Crystal; Symmetry; System; Functional; Remark; Result; observed
cubic ordered Hf0.5Zr0.5Ta2; F-43m, No. 216; hafnium-site sodium (NaHf), 1/4 substitution; DFT (r2SCAN); -; "a-axis length 7.897 Å; average nearest-neighbor distance at the 16-coordinate dopant site 3.443 Å; relative variation of the volume per atom 2.430 %"; -
Sc2FeIn; P4/mmm; (110) surface, 6.7 Å film; PBEsol+SOC; -; "D(E) averaged from about 0.2 eV below to about 0.2 eV above E_F 1.430 states/eV per atom; max. atomic spin moment m_s 2.387 Bohr magnetons; largest absolute orbital contribution to an atom's magnetic moment 0.110 Bohr magnetons"; -
HgGeTe; P3m1; -; rVV10; -; B_0 22 GPa; -
layered hexagonal MgMoN2; -; molybdenum-site titanium (TiMo), 1/8 substitution; hybrid DFT (HSE06); -; "theoretical largest eigenvalue gap in the neighborhood of the Fermi level 0.336 eV; theoretical ε(lowest unoccupied) − ε(highest occupied) 0.000 eV"; -
tetragonal ordered W0.5Mo0.5Pt2; P4/mmm, No. 123; (110) surface plane, 5.8 Å thick film; hybrid DFT (HSE06); -; WF 5.16 eV; -
fluorite-type PtAl2; -; platinum-site indium (InPt), 1/16 substitution; DFT (r2SCAN); doubtful; substitution energy 3.11 eV; -
rhombohedral Pt3Cu5; R-3m, No. 166; neutral platinum-on-copper antisite defect (PtCu) (site 1 of 3), 32 atoms/cell; DFT-PBEsol; -; D(E) averaged from about 0.4 eV below to about 0.4 eV above E_F 0.540 states/eV per atom; -
PdIn; Pm-3m; Na substituting for In, 1 in 16; DFT (r2SCAN); -; "a-axis length 3.268 Å; average nearest-neighbor distance at the 8-coordinate dopant site 2.925 Å; relative variation of the volume per atom 0.159 %"; -
V2In; I4/mmm; (110) surface, 8.9 Å film; DFT (r2SCAN); -; D(E) averaged from about 0.2 eV below to about 0.2 eV above E_F 0.964 states/eV per atom; -
Hf3Ti3Ge2Si; P-62m; (10-10) surface, 12.1 Å film; vdW-DF3-opt2; doubtful: it includes the strain energy of another functional's geometry; surface energy γ 2.43 J m-2; -
Co3PdNi2; P4/mmm; -; PET-OMat-S (machine-learned potential); -; atomic volume 11.7 Å^3/atom; -
Ni3Sn-type Ti3In; -; -; DFT (r2SCAN); -; "a-axis length 5.901 Å; unit cell dimension c 4.770 Å; mass per unit volume 5.966 g/cm³; average distance from each atom to its closest neighbor 2.927 Å; minimum interatomic distance 2.924 Å"; a = 5.92 Å (D0_19 (Ni3Sn type), 298 K, X-ray diffraction)
monoclinic Fe2Pd5; C2/c, No. 15; (001) surface plane, 7.0 Å thick film; HISS; doubtful: it includes the strain energy of another functional's geometry; surface energy γ 1.58 J m-2; -
monoclinic AgBS2; C2/c, No. 15; -; DFT (LDA); -; m_e* 0.71 m_e; -
hexagonal TaWSe3Te; P-6m2, No. 187; neutral tantalum vacancy (VTa), 36-atom simulation cell, with respect to the elemental phases; PET-OMat-S (machine-learned potential); doubtful: it includes the strain energy of another functional's geometry; E_form 2.38 eV; -
TiRh5Zn2; I4/mmm; -; DFT-PBEsol; -; D(E) averaged from about 0.4 eV below to about 0.4 eV above E_F 0.652 states/eV per atom; -